Calculated properties

Crystal & Symmetry & Functional & Result \\
\hline
KTb(CO3)2 & C2/c & r2SCAN meta-GGA & electron effective mass at 3° from the normal to the bc plane 0.96 m_e; me* along b 1.0 m_e; electron m* at 3° relative to the c axis 2.8 m_e \\
monoclinic BaCa2F7 & #12 & r2SCAN meta-GGA & me* (7° from [100]) 7.9 m_e; me* along b 26 m_e \\
triclinic C20H12ClFO2S & #2 & r2SCAN+rVV10 & effective mass mn* for electrons 18° away from [1−1−1] 3.6 m_e; effective electron mass at 19° to the b* axis 4.7 m_e; me* (23° from [100]) 7.5 m_e \\
C13H24ClNO & P-1 & r2SCAN+rVV10 & me* (7° from [100]) 12 m_e; effective mass mn* for electrons 17° away from [1−1−1] 37 m_e; effective mass mn* for electrons 2° away from [01−1] 44 m_e \\
Cs2MnICl6 & I4/mmm & r2SCAN+U+rVV10 & electron effective mass in the ab plane 0.26 m_e \\
trigonal ordered CrSe1.5S0.5 & #156 & r2SCAN+rVV10 & electron effective mass in the ab plane 1.4 m_e; electron effective mass along c 35 m_e \\
PrPS4 & I41/acd & r2SCAN meta-GGA & electron effective mass in the ab plane 2.6 m_e; electron effective mass along c 1.8 m_e \\
Rb3GdF6 & C2/m & r2SCAN meta-GGA & electron effective mass at 9° from the normal to the bc plane 0.53 m_e; me* along b 0.55 m_e; electron m* at 9° relative to the c axis 0.59 m_e \\
monoclinic Ca2Zn(BO3)2 & #12 & r2SCAN meta-GGA & electron m* at 6° relative to the c axis 0.37 m_e; me* along b 0.53 m_e; electron effective mass at 6° from the normal to the bc plane 0.66 m_e \\
orthorhombic RbCuZrS3 & #63 & r2SCAN meta-GGA & me*[100] 0.33 m_e; electron effective mass along c 8.3 m_e; me* along b 12 m_e \\
rhombohedral Rb3La3PaSe8 & #166 & r2SCAN+rVV10 & electron effective mass in the ab plane 1.9 m_e; electron effective mass along c 1.9 m_e \\
monoclinic MgGa2GeO6 & #15 & r2SCAN meta-GGA & me* (7° from c*) 0.34 m_e; me* along b 0.35 m_e; me* (7° from [100]) 0.38 m_e \\